Formula, Symmetry, Theory, Cohesive energy by the RPA [eV per atom]
orthorhombic ZrTiN, Pmmn, the RPA on formation and cohesion (on r2SCAN's orbitals), 6.33
epsilon-Ag3Sn, -, the RPA on formation and cohesion (on r2SCAN's orbitals), 2.91
trigonal Ti6N, P-31m, the RPA on formation and cohesion (on r2SCAN's orbitals), 5.17
CoGa2Al6, P-62m, the RPA on formation and cohesion (on r2SCAN's orbitals), 3.39
C11b Zr2Pd, -, the RPA on formation and cohesion (on r2SCAN's orbitals), 5.66
orthorhombic Zr3PbO, Cmcm, the RPA on formation and cohesion (on r2SCAN's orbitals), 5.90
trigonal CaTi2N3, P-3m1, the RPA on formation and cohesion (on r2SCAN's orbitals), 5.72